DFT results

formula  symmetry  method  electronic DOS in a window of about ±0.2 eV centered on the Fermi energy [states/eV per atom]
Hf₂Al  P6₃/mmc  LAK  0.768